Crystal & Symmetry & System & Method & Core-level binding energy shift [eV] & Screening contribution to ΔE$_{B}$ [eV] \\
\hline
cubic TiW & Fd$\bar{3}$m, cubic & 2p core orbital of titanium, reference: titanium, in space group 194 & DFT (r2SCAN) & -0.37 & 0.26 \\